According to transition-state theory on rev-vdW-DF2//r2SCAN+rVV10, Mo(CO)6 adsorbed on a full inhibitor layer of pyridine (bound by pyridine → C5H4N* + ½ H2; 4.5 per nm²), less one molecule per cell, on bare TiN(100) (1.78 nm² cell) (remark: not checked against measurements; its electronic state is in doubt; with estimated vibrations) has a lg(k_des/s⁻¹), molecular desorption, T = 150 °C of 12.6.